- amorphous SiO<sub>2</sub> with 4.1×10¹⁴ OH/cm², bis(acetylacetonato)dicarbonylruthenium adsorbed on a full inhibitor layer of acetic acid (bound by AcOH + OH* → C2H3O2* + H2O; 3.4 per nm²), less one molecule per cell,, 1.45 nm² of surface per supercell: ωB97M-V//r²SCAN+rVV10 (remark: not checked against measurements; one patch of a glass that a learned potential made; the slab has a lower form) molecular ΔE<sub>ads</sub> (negative for binding) -1.07 eV